Computed values

DFT-HSE06 predicts that MnSiO3 (R-3) (-0.8% biaxial strain in the (0001) plane) has a calculated E$_{gap}$ of 5.33 eV.
DFT-r2SCAN gives FeAs$_{2}$ (#140) (remark: without LO-TO splitting) a top zone-centre optical mode of 241 cm-1.
LC-ωPBE predicts that TiSi$_{3}$C$_{4}$ (#38) has a calculated lowest direct bandgap of 7.537 eV.
DFT-PBEsol gives BaSr$_{2}$InO (#123) a basal-plane resistivity scaling figure of merit (ρ$_{0λ}$) of 19.09 10⁻¹⁶ Ω m², a ρ × λ parallel to the c axis of 29.00 10⁻¹⁶ Ω m², a ν$_{VRH}$ of 0.256, a longitudinal wave velocity of the polycrystalline aggregate of 3.724 km s⁻¹, a polycrystalline shear wave velocity of 2.134 km s⁻¹ and a θ$_{D}$ from elastic constants of 230.6 K.
MACE-MPA-0 (machine-learned potential) gives Pb$_{2}$TiSiO$_{6}$ (#123) a K$_{0}$ of 179 GPa.
DFT-HSE06 predicts that Ba$_{2}$SiS$_{4}$ (#11) (keeping the Sr$_{2}$SiS$_{4}$ lattice) has a lowest ω$_{opt}$(Γ) (< 0 if imaginary) of 63.34 cm-1.
HISS+SOC gives HfCu4Al (F-43m) (remark: without LO-TO splitting) a top zone-centre optical mode of 339 cm-1.
BEEF-vdW predicts that Ba$_{2}$SrCa$_{3}$As$_{6}$ (#155) has a polycrystalline shear wave velocity of 2.373 km s⁻¹ and a θ$_{D}$ from elastic constants of 248.2 K.
DFT-r2SCAN gives SrPd2Zn (R-3m) a volume of 21.7 Å³ per atom.
DFT-PBEsol predicts that Li$_{2}$Pd$_{3}$Zn (#123) has a C$_{33}$ of 149.3 GPa, a C$_{44}$ of 59.67 GPa, a ν$_{VRH}$ of 0.301, a longitudinal wave velocity of the polycrystalline aggregate of 4.470 km s⁻¹, a polycrystalline shear wave velocity of 2.385 km s⁻¹ and a θ$_{D}$ from elastic constants of 337.1 K.
DFT (LDA) predicts that 4H-ZnS (uniaxially strained by +1% along [11$\bar{2}$0]) has a strain energy of 0.591 meV/atom and a uniaxial stress (tension positive) of 0.996 GPa.
DFT-PBEsol predicts that Pd$_{9}$InSb$_{2}$ (#164) (shear strain of +6.75% between the [0001] and [1$\bar{1}$00] directions) has a density of states N(E) averaged over approximately E$_{F}$ ± 0.4 eV of 0.389 states/eV per atom, a strain energy of 11.23 meV/atom and a stress in shear of 3.185 GPa.
rVV10 predicts that TiMo$_{3}$S$_{2}$Se$_{6}$ (#156) (biaxial ε$_{∥}$ = -4.5%, (0001) plane) has a volume of 19.6 Å³ per atom.
DFT-r2SCAN gives ZnAl$_{3}$ (#187) a volume of 15.7 Å³ per atom.
TM gives CdPdAu$_{6}$ (#139) a volume of 17.0 Å³ per atom.
r2SCAN+D3(BJ) gives BGaAlP$_{3}$ (#156) a calculated E$_{gap}$ of 1.26 eV.